Calculated properties

* amorphous SiO2 of low density, one H2O molecule: PBE0-D3(BJ) on r2SCAN+rVV10 geometries (remark: not checked against measurements; the glass is a bond-switching model; in some cells what the saddle joins is unconfirmed, or a lower path may be missing, or the top is approximate, as no saddle converged, or one of the path's saddles is unconfirmed, so the barrier may be too low) 5-cell median of the bottleneck energy on the easiest permeation path through the glass, relative to the permeant in vacuum -0.26 eV, median migration energy Em of 5 model cells (deepest site to the peak of the lowest-barrier path across the glass) 0.22 eV